Computed values

## Bi3Te2Se (P3m1)
HSE06@PBE results
remark: doubtful: the gap is so narrow that the bands may be crossed or inverted
theoretical minimum direct band gap: 0.102 eV

## ordered AlSe₀.₇₅S₀.₂₅ (P3m1)
PBE+D3(BJ) results
electron effective mass m*: 0.48 m_e